Calculations on a neutral Ti vacancy in Ti2GeN (space group R-3m) (28-atom cell, from the pure elements) with r²SCAN yield an energy of formation of 1.85 eV. Calculations on a neutral Ti_Mo center in hexagonal MoN₂Ti (space group P6₃/mmc, no. 194) (32-atom supercell, referenced to the pure elements) with r²SCAN yield an energy of formation of -2.65 eV. Calculations on a neutral v_Mg center (next to 5 Al, 8 Mg and 1 Sr) in monoclinic Al₅Mg₇Sr (space group Cm, no. 8) (26-atom supercell, referenced to the pure elements) with r²SCAN yield an energy of formation of 0.97 eV. With HSE06, we obtain for a neutral v_Co center (site 3 of 3) in hexagonal Co₇Pd (space group P6̄m2, no. 187) (supercell size: 24 atoms, chemical potential limit: Co-rich) (remark: doubtful: it includes the strain energy of another functional's geometry) an energy of formation of 0.53 eV. Calculations on a neutral v_Se center (site 1 of 3) in trigonal ordered HfS₁.₂₅Se₀.₇₅ (space group P3m1, no. 156) (36-atom supercell, referenced to the pure elements) with LDA (remark: doubtful: it includes the strain energy of another functional's geometry) yield an energy of formation of 3.22 eV. Calculations on a neutral v_Pd center in trigonal IrPd₂Te₆ (space group P3̄1m, no. 162) (27-atom supercell, referenced to the pure elements) with vdW-DF-cx (remark: doubtful: it includes the strain energy of another functional's geometry) yield an energy of formation of 1.26 eV. With r²SCAN, we obtain for a neutral v_Ga center (site 1 of 5) in tetragonal Ca₂Ga₇Ge (space group P4̄m2, no. 115) (30-atom supercell, referenced to the pure elements) (remark: doubtful) an energy of formation of 0.51 eV. Calculations on a neutral v_Cu center in trigonal Cu₂Pd₇ (space group P3̄1m, no. 162) (supercell size: 27 atoms, chemical potential limit: Pd-rich) with HSE06 (remark: doubtful: it includes the strain energy of another functional's geometry) yield an energy of formation of 1.22 eV.